Simulation summary

[r2SCAN+rVV10] rhombohedral CdGaSbTe(10-14) (R3m): surface energy = 0.62 J m⁻²
[r2SCAN] tetragonal MnSi2(100) (P4/mmm): surface energy = 1.90 J m⁻²
[r2SCAN] trigonal LiAgTiF6(10-10) (P321): surface energy = 0.30 J m⁻²
[r2SCAN] cubic Co2FeAl(110) (Fm-3m): surface energy = 2.53 J m⁻²
[r2SCAN] cubic TaRhSn(211) (F-43m) (remark: may be polar): surface energy = 2.22 J m⁻²
[r2SCAN] orthorhombic WMo(010) (Cmmm): surface energy = 3.27 J m⁻²
[r2SCAN] monoclinic Cs8In2O7(010) (P2_1/c): surface energy = 0.22 J m⁻²
[r2SCAN] V3SiC (Cmcm), (130) surface: surface energy = 2.00 J m⁻²
[r2SCAN] Pt5InSi (P4/mmm), (112) surface: surface energy = 1.64 J m⁻²
[r2SCAN] eta6-Cu5Sn4(100): surface energy = 0.79 J m⁻²
[r2SCAN] orthorhombic Hf3GaN(010) (Cmcm): surface energy = 2.25 J m⁻²
[r2SCAN] 6-MnP4(001), another cut, no spin: surface energy = 1.06 J m⁻²
[r2SCAN] orthorhombic Zr3Fe4Si4(001) (Immm): surface energy = 2.08 J m⁻²
[r2SCAN] hexagonal Zr3N(20-23) (P6_3/mmc): surface energy = 1.89 J m⁻²
[RPBE] cubic Ni20Sn3B6(111) (Fm-3m), no spin: surface energy = 1.41 J m⁻²
[r2SCAN] monoclinic Hf2TaC2(10-1) (C2/c): surface energy = 2.10 J m⁻²
[r2SCAN] orthorhombic Sc6Rh2In(101) (Immm): surface energy = 1.35 J m⁻²
[r2SCAN+U+rVV10] monoclinic MgCoO2(21-2) (P2_1/m): surface energy = 1.24 J m⁻²
[r2SCAN+rVV10] triclinic Cu2ZnSiTeS3(101) (P1): surface energy = 0.63 J m⁻²
[r2SCAN] orthorhombic HgZn3O4(010) (Pmn2_1): surface energy = 0.80 J m⁻²
[r2SCAN+rVV10] CsCl-type SrTe(100) (remark: perhaps lowered by a distortion): surface energy = 0.56 J m⁻²
[r2SCAN+rVV10] tetragonal TaCu(102) (P4/nmm): surface energy = 2.57 J m⁻²
[r2SCAN] triclinic Gd12Al20O47S(-111) (P1): surface energy = 1.42 J m⁻²
[r2SCAN] tetragonal Cu2MoO4(001) (I4_1/amd): surface energy = 0.10 J m⁻²